Computed values

Compound	Space group	Case	Functional	Remark	Result
NaHf2Al3C3Sb2	P63/mmc	-	r2SCAN	-	magnetic moment 0.00 μB per atom
RbHf5N6 (0001)	#164	-	r2SCAN	-	work function 2.52 eV
HgBeTe2	#122	-	r2SCAN+rVV10	-	volume 27.9 Å³ per atom
Mg12O11(O2)	#67	-	r2SCAN	-	density 3.53 g/cm³; energy above competing phases 71 meV/atom; cohesive energy 5.08 eV/atom
Lu8Si8O27	#1	-	r2SCAN	-	density 6.19 g/cm³; cohesive energy 6.83 eV/atom
TaMoN2 (10-11)	#194	-	r2SCAN	-	work function 4.34 eV
Rh2SiAs	#31	-	r2SCAN	-	magnetic moment 0.00 μB per atom
NaAgScInO4 (101)	#11	-	r2SCAN	-	ionization energy 4.95 eV
AlSiCN	#25	-	r2SCAN	-	bulk modulus 218 GPa
orthorhombic SiS2	-	-	HSE06	-	theoretical least direct gap 4.36 eV
Ag2ZnSiTe4	#121	-	r2SCAN+rVV10	-	theoretical band gap 0.48 eV
ZrMnGe	#62	-	r2SCAN	-	mean energy of a set of vacancies 2.29 eV
Ni3Pt8Cu (20-2-1)	#164	slab: large	r2SCAN	-	adsorption energy of F by r2SCAN 0.13 eV
KTaW2Te3 (101)	#11	-	r2SCAN+rVV10	-	surface energy 0.33 J/m²
KMgH2(BH4)	#63	-	HSE06	-	theoretical band gap 4.70 eV
Nd4Ni4In	#71	-	r2SCAN	4f moments left out	magnetic moment 0.00 μB per atom
YZrSb	#139	-	r2SCAN	-	shear modulus 45 GPa; Young's modulus 114 GPa
CaAl3	#194	-	r2SCAN+rVV10	-	volume 20.8 Å³ per atom
Rb2AgVSe4	#70	-	r2SCAN+rVV10	-	density 3.15 g/cm³; energy above competing phases 166 meV/atom; cohesive energy 3.41 eV/atom
LuV2O6	P-1	-	r2SCAN+U	-	magnetic moment 0.00 μB per atom
SrSc2Hf2N5 (101)	#12	-	r2SCAN	-	surface energy 1.09 J/m²
Sr4Nd4Ga3AlO16	#5	-	rev-vdW-DF2	-	formation energy -2.97 eV per atom
Sr2TeBr2	#164	-	r2SCAN+rVV10	-	magnetic moment 0.00 μB per atom
ordered In0.125Al0.875Sb	#31	-	r2SCAN+rVV10	-	formation energy -0.23 eV per atom
Li3Cu2Al5S10	#4	-	r2SCAN, without spin-orbit coupling, over all directions	-	electron effective mass 0.36 electron masses
alpha-cristobalite GeO2	-	ion: H, by: interstitial, directions: 3	a learned potential (on structures that it relaxed and DFT didn't)	-	migration barrier for interstitial H in all three directions, by a learned potential 0.61 eV
SrCu2O3	#65	-	r2SCAN+U	-	bulk modulus 108 GPa
Sr7Si21N32	Cm	-	HSE06	-	theoretical band gap 3.59 eV
AcAg35	P-6m2	-	r2SCAN	-	formation energy 0.02 eV per atom
Ba2CaCu2Si2	#166	-	rev-vdW-DF2	-	magnetic moment 0.00 μB per atom
Rh2NbAl	#225	-	r2SCAN	-	density 9.05 g/cm³; energy above competing phases 139 meV/atom; cohesive energy 5.92 eV/atom; states at Fermi level 0.93 per eV per atom
CuNb8Si2S16F6	R3m	-	vdW-DF3-opt2	-	exfoliation energy 7.5 meV/Å²